Formula	Space group	Case	Theory	Result	measured
Hg4ZnS3Se2	R3m	-	r²SCAN	lowest optical phonon frequency at Γ (imaginary shown as negative) 15.63 1/cm	-
10H-SiC	P3m1	-0.5% biaxial strain in the (10-10) plane	GGA-PBEsol	lowest optical phonon frequency at Γ (imaginary shown as negative) 89.44 1/cm; direction-averaged optical dielectric constant 7.166; n$_{avg}$ (long-wavelength limit, mean over directions) 2.677	unstrained SiC (phase not stated): refractive index = 2.7 (at 488 nm, 298 K); unstrained SiC (α): electronic permittivity = 6.7 (from n squared)
Pt$_{5}$SiAs	P4/mmm	in the Ni$_{5}$SiAs lattice	HSE	lowest optical phonon frequency at Γ (imaginary shown as negative) 107.2 1/cm	-
TeSe$_{2}$	C2	uniaxially strained by +1.6% along [010], zero transverse strain	r2SCAN+D3(BJ)	lowest optical phonon frequency at Γ (imaginary shown as negative) 100.5 1/cm	-
Sb$_{3}$ScSe$_{2}$S$_{2}$Te$_{2}$	Cm	-	rVV10	lowest optical phonon frequency at Γ (imaginary shown as negative) 39.03 1/cm	-
CuHg2GaSe4	I-42m	-	PET-OMat-S (machine-learned potential)	lowest optical phonon frequency at Γ (imaginary shown as negative) 30.21 1/cm	-
RbHgInBr$_{6}$	P312	in the CsHgInBr$_{6}$ lattice	GGA-PBEsol	lowest optical phonon frequency at Γ (imaginary shown as negative) 27.38 1/cm; direction-averaged optical dielectric constant 3.367; n$_{avg}$ (long-wavelength limit, mean over directions) 1.835	-
2H-CuAlO$_{2}$	P6$_{3}$/mmc	under biaxial strain of +1.6% in the (10-10) plane, other dimensions fixed	rigid-ion Morse (force field)	lowest optical phonon frequency at Γ (imaginary shown as negative) -40.26 1/cm	-
Ca2ZrO4	Pbam	-	GGA-PBEsol	lowest optical phonon frequency at Γ (imaginary shown as negative) 101.2 1/cm; direction-averaged optical dielectric constant 4.171; n$_{avg}$ (long-wavelength limit, mean over directions) 2.042	-
BeCdO$_{2}$	Pmn2$_{1}$	-	GGA-PBEsol	lowest optical phonon frequency at Γ (imaginary shown as negative) 66.68 1/cm	-
In4S2Te3Se	P1	+2% biaxial strain in the (010) plane	GGA-PBEsol	lowest optical phonon frequency at Γ (imaginary shown as negative) 30.61 1/cm	-
MgCu$_{2}$SiTe$_{4}$	I-42m	-	HSE	lowest optical phonon frequency at Γ (imaginary shown as negative) 50.79 1/cm	-
SrCa2O3	Immm	-	r2SCAN+D4	lowest optical phonon frequency at Γ (imaginary shown as negative) -192.8 1/cm; direction-averaged optical dielectric constant 3.529; n$_{avg}$ (long-wavelength limit, mean over directions) 1.879	-
HfTaTi$_{2}$N$_{4}$	I4/mmm	-	PET-OMAD-S (machine-learned potential)	lowest optical phonon frequency at Γ (imaginary shown as negative) 62.80 1/cm	-
Mo$_{3}$Ni	Pm-3n	-	GGA-PBEsol	lowest optical phonon frequency at Γ (imaginary shown as negative) 114.1 1/cm	-
BaSrZn$_{4}$In$_{2}$Ga$_{2}$	Amm2	-	GGA-PBEsol	lowest optical phonon frequency at Γ (imaginary shown as negative) 11.84 1/cm	-
Au$_{2}$AgCuIn$_{2}$	P-4m2	-	PET-OMat-S (machine-learned potential)	lowest optical phonon frequency at Γ (imaginary shown as negative) 46.70 1/cm	-
SrZrBi$_{2}$O$_{8}$	C2/m	-	r²SCAN	lowest optical phonon frequency at Γ (imaginary shown as negative) 58.93 1/cm	-
IrNiGeSi	Pmn21	-	GGA-PBEsol	lowest optical phonon frequency at Γ (imaginary shown as negative) 89.27 1/cm; e-ph coupling constant 0.413; average distance an electron travels between collisions at 300 K 5.420 nm	-
Ca$_{3}$Cu$_{2}$Zn$_{2}$P$_{4}$	P-3m1	-3% [0001] uniaxial strain	r²SCAN	lowest optical phonon frequency at Γ (imaginary shown as negative) 63.80 1/cm	-
rock-salt CaO	Fm-3m	-1% biaxial strain in the (111) plane	r²SCAN	lowest optical phonon frequency at Γ (imaginary shown as negative) 301.2 1/cm	-
Zr2MoAu	Fm-3m	+3% biaxial strain in the (001) plane	EAM (force field)	lowest optical phonon frequency at Γ (imaginary shown as negative) 97.64 1/cm	-
Sn$_{3}$S$_{2}$Se$_{4}$	Cm	under biaxial strain of +1.5% in the (001) plane, other dimensions fixed	rVV10	lowest optical phonon frequency at Γ (imaginary shown as negative) 46.52 1/cm	-
Zn4SSeTe2	P3m1	-	Stillinger-Weber (force field)	lowest optical phonon frequency at Γ (imaginary shown as negative) 48.79 1/cm	-